Computed values

Cd$_2$MgTe$_4$Zn (I-4) by Meep, on r2SCAN with the gap of HSE06 => polarization extinction ratio (PER) of the wire grid at 248 nm 44.0 dB, wire-grid polarizer transmittance at 248 nm 38 %
GdIrSi$_3$ (I4mm) by Meep, on r2SCAN => polarization extinction ratio (PER) of the wire grid at 248 nm 28.7 dB, wire-grid polarizer transmittance at 248 nm 46 %
Ga$_7$Ge$_2$ (P-31m) by Meep, on r2SCAN => polarization extinction ratio (PER) of the wire grid at 248 nm 20.4 dB, wire-grid polarizer transmittance at 248 nm 74 %
Ag$_3$BaCd$_2$ (P6/mmm) by Meep, on r2SCAN => polarization extinction ratio (PER) of the wire grid at 248 nm 14.3 dB, wire-grid polarizer transmittance at 248 nm 39 %
SrBi6V4O20 (P-1) by Meep, on r2SCAN with the gap of HSE06 => polarization extinction ratio (PER) of the wire grid at 248 nm 17.5 dB, wire-grid polarizer transmittance at 248 nm 55 %
GaMn$_5$ (Cmmm) by Meep, on r2SCAN => polarization extinction ratio (PER) of the wire grid at 248 nm 30.4 dB, wire-grid polarizer transmittance at 248 nm 49 %
Al$_3$C$_3$Lu (P6$_3$/mmc) by Meep, on r2SCAN with the gap of HSE06 => polarization extinction ratio (PER) of the wire grid at 248 nm 39.1 dB, wire-grid polarizer transmittance at 248 nm 41 %
BaO$_4$ (C2/c) by Meep, on r2SCAN => polarization extinction ratio (PER) of the wire grid at 248 nm 5.0 dB, wire-grid polarizer transmittance at 248 nm 76 %
AuSc$_2$ (Pnma) by Meep, on r2SCAN => polarization extinction ratio (PER) of the wire grid at 248 nm 19.7 dB, wire-grid polarizer transmittance at 248 nm 46 %
Cd$_{17}$Rb$_2$ (R-3m) by Meep, on r2SCAN => polarization extinction ratio (PER) of the wire grid at 248 nm 6.9 dB, wire-grid polarizer transmittance at 248 nm 38 %
cubic BaO$_3$Sn by Meep, on r2SCAN with the gap of HSE06 => polarization extinction ratio (PER) of the wire grid at 248 nm 3.4 dB, wire-grid polarizer transmittance at 248 nm 86 %
Ag2HgSe2 (P21/c) by Meep, on r2SCAN+rVV10 with the gap of HSE06 => polarization extinction ratio (PER) of the wire grid at 248 nm 33.9 dB, wire-grid polarizer transmittance at 248 nm 44 %
SSb$_3$Sc$_4$ (Cmmm) by Meep, on r2SCAN+rVV10 => polarization extinction ratio (PER) of the wire grid at 248 nm 26.8 dB, wire-grid polarizer transmittance at 248 nm 45 %
fingerite (Cu$_{11}$O$_{26}$V$_6$), gap: own, wavelength: 248, period: 100, width: 30, height: 150 by Meep, on r2SCAN+U => polarization extinction ratio (PER) of the wire grid at 248 nm 25.5 dB, wire-grid polarizer transmittance at 248 nm 48 %
A15 SbV$_3$ by Meep, on r2SCAN => polarization extinction ratio (PER) of the wire grid at 248 nm 25.0 dB, wire-grid polarizer transmittance at 248 nm 44 %
Ga$_2$NTi$_3$ (P4$_1$32) by Meep, on r2SCAN => polarization extinction ratio (PER) of the wire grid at 248 nm 34.2 dB, wire-grid polarizer transmittance at 248 nm 46 %
CuIn$_3$Sr$_2$ (Cm) by Meep, on r2SCAN => polarization extinction ratio (PER) of the wire grid at 248 nm 15.2 dB, wire-grid polarizer transmittance at 248 nm 40 %
CuMnO2 (C2/m), gap: own, wavelength: 248, period: 100, width: 30, height: 150 by Meep, on r2SCAN+U => polarization extinction ratio (PER) of the wire grid at 248 nm 32.2 dB, wire-grid polarizer transmittance at 248 nm 45 %
Fe$_2$MoO$_9$Sr$_3$ (C2/m) by Meep, on r2SCAN with the gap of HSE06 => polarization extinction ratio (PER) of the wire grid at 248 nm 37.9 dB, wire-grid polarizer transmittance at 248 nm 37 %
B$_4$Ir$_4$Sr (P4$_2$/n) by Meep, on r2SCAN => polarization extinction ratio (PER) of the wire grid at 248 nm 31.4 dB, wire-grid polarizer transmittance at 248 nm 44 %
MnS$_4$Sc$_2$ (Fd-3m) by Meep, on r2SCAN with the gap of HSE06 => polarization extinction ratio (PER) of the wire grid at 248 nm 24.7 dB, wire-grid polarizer transmittance at 248 nm 49 %
tetragonal spinel Cr$_2$CuO$_4$ by Meep, on r2SCAN+U with the gap of HSE06 => polarization extinction ratio (PER) of the wire grid at 248 nm 4.7 dB, wire-grid polarizer transmittance at 248 nm 84 %
B2 AlTi by Meep, on r2SCAN => polarization extinction ratio (PER) of the wire grid at 248 nm 18.6 dB, wire-grid polarizer transmittance at 248 nm 46 %
N$_2$ScZr (P4/mmm) by Meep, on r2SCAN => polarization extinction ratio (PER) of the wire grid at 248 nm 30.2 dB, wire-grid polarizer transmittance at 248 nm 46 %
Ca$_2$IrO$_6$Sn (P2$_1$/c) by Meep, on r2SCAN with the gap of HSE06 => polarization extinction ratio (PER) of the wire grid at 248 nm 7.9 dB, wire-grid polarizer transmittance at 248 nm 68 %
Th2Zn17-type Sm2Fe15Al2 (R-3m) by Meep, on r2SCAN => polarization extinction ratio (PER) of the wire grid at 248 nm 20.9 dB, wire-grid polarizer transmittance at 248 nm 45 %
GaSiSr$_2$Zn$_2$ (Fmmm) by Meep, on r2SCAN => polarization extinction ratio (PER) of the wire grid at 248 nm 20.6 dB, wire-grid polarizer transmittance at 248 nm 44 %
O'3-NaNiO$_2$ by Meep, on r2SCAN+U with the gap of HSE06 => polarization extinction ratio (PER) of the wire grid at 248 nm 21.5 dB, wire-grid polarizer transmittance at 248 nm 50 %
Ca$_2$MnO$_4$ (I4/mmm), gap: own, wavelength: 248, period: 100, width: 30, height: 150 by Meep, on r2SCAN with the gap of ABINIT's r2SCAN => polarization extinction ratio (PER) of the wire grid at 248 nm 11.7 dB, wire-grid polarizer transmittance at 248 nm 59 %
SbTeTh (P4/nmm) by Meep, on r2SCAN+rVV10 => polarization extinction ratio (PER) of the wire grid at 248 nm 31.5 dB, wire-grid polarizer transmittance at 248 nm 47 %
Ge$_2$SeTe (R-3m) by Meep, on r2SCAN with the gap of HSE06 => polarization extinction ratio (PER) of the wire grid at 248 nm 16.4 dB, wire-grid polarizer transmittance at 248 nm 52 %
SbTe$_3$Th$_4$ (P4/mmm) by Meep, on r2SCAN+rVV10 => polarization extinction ratio (PER) of the wire grid at 248 nm 34.9 dB, wire-grid polarizer transmittance at 248 nm 45 %